DFT results

At the ωB97X-D3(BJ) level, gaseous MgHEt⁻ (doublet, anion of: ethylhydridomagnesium) (remark: the ion is at best metastable) shows a distance from central Mg to ligand H of 1.788 Å, a distance from central Mg to ligand C of 2.157 Å and a C–Mg–H angle of 124 degrees.
At the ωB97X-D3(BJ) level, gaseous MgHCl (name: chlorohydridomagnesium) shows a magnesium–hydrogen distance of 1.684 Å, a magnesium–chlorine distance of 2.185 Å and a Cl–Mg–H angle of 180 degrees.
At the ωB97X-D3(BJ) level, gaseous MgH(NHMe)⁻ (doublet, anion of: hydrido(methylamido)magnesium) shows a distance from central Mg to ligand H of 1.786 Å, a magnesium–nitrogen distance of 1.959 Å and a H–Mg–N angle of 121 degrees.
According to ωB97X-D3(BJ), gaseous MgHEt (name: ethylhydridomagnesium) has a distance from central Mg to ligand H of 1.708 Å, a distance from central Mg to ligand C of 2.093 Å and a C–Mg–H angle of 180 degrees.